DFT results

1. orthorhombic Al3Co5Fe4 (No. 44): DFT (LDA) (remark: doubtful: it includes the strain energy of another functional's geometry) formation energy -0.33 eV/atom
2. tetragonal CuRu2O6 (No. 136): DFT-r2SCAN formation energy -0.99 eV/atom
3. rhombohedral Nb5TiGe3 (No. 146): DFT (LDA) (remark: doubtful: it includes the strain energy of another functional's geometry) formation energy -0.06 eV/atom
4. orthorhombic ordered Mg0.125Hg0.125Zn0.75S0.5Se0.5 (No. 42): DFT-r2SCAN formation energy -0.90 eV/atom
5. monoclinic ZnAg2AsSe2S2 (No. 5): DFT-HSE06 (remark: doubtful: it includes the strain energy of another functional's geometry) formation energy -0.23 eV/atom
6. orthorhombic InScLuF7 (No. 71): DFT (LDA) formation energy -3.71 eV/atom
7. Ti2Ru3Ni2Al3 (C2/m): DFT-HSE06 (remark: doubtful: it includes the strain energy of another functional's geometry) formation energy -0.85 eV/atom
8. orthorhombic ordered Ca3Sn0.5Ge0.5O (No. 51): GAM (remark: doubtful: it includes the strain energy of another functional's geometry) formation energy -1.20 eV/atom
9. Fe6CoPt2Ni (P4mm): DFT-PBEsol formation energy -0.05 eV/atom
10. tetragonal NbZr4C5 (No. 139): optB86b-vdW formation energy -0.93 eV/atom
11. hexagonal SrKSb (No. 194): DFT-HSE06 (remark: doubtful: it includes the strain energy of another functional's geometry) formation energy -0.89 eV/atom
12. orthorhombic Rh3Zr3Hf2 (No. 71): SevenNet-0 (machine-learned potential) (remark: doubtful: it relaxed to a cell whose proportions differ from the given one's by over 8%) formation energy -0.59 eV/atom
13. monoclinic Ag3Au2Ni4 (No. 12): DFT-r2SCAN formation energy 0.21 eV/atom
14. Sc2LiAl2 (P4/mbm): GAM (remark: doubtful: it relaxed to a cell whose proportions differ from the given one's by over 8%) formation energy -0.01 eV/atom
15. Hf2Ti3Ge4 (P21/c): DFT-PBEsol formation energy -0.85 eV/atom
16. Ir3Zn (P-6m2): DFT-HSE06 (remark: doubtful: it includes the strain energy of another functional's geometry) formation energy -0.05 eV/atom
17. monoclinic CoTeI (No. 12): DFT (LDA) formation energy -0.26 eV/atom
18. tetragonal Al3CuRu (No. 107): BLYP (remark: doubtful: it includes the strain energy of another functional's geometry) formation energy -0.40 eV/atom
19. monoclinic Ge2SbTe3 (No. 11): r2SCAN+rVV10 formation energy 0.01 eV/atom
20. Ta2W4Ga5B3 (C2): DFT-r2SCAN formation energy 0.17 eV/atom
21. AuAg3 (Cmcm): DFT-PBEsol formation energy -0.03 eV/atom
22. monoclinic ordered SbGaS0.5Te1.5Se (No. 8): PET-MAD-S 1.6 (machine-learned potential) (remark: doubtful: it includes the strain energy of another functional's geometry) formation energy -0.28 eV/atom
23. YbGd2In3 (P-3m1): PET-OMat-S (machine-learned potential) formation energy -0.49 eV/atom
24. monoclinic MnCa2Br6 (No. 12): rVV10 formation energy -1.88 eV/atom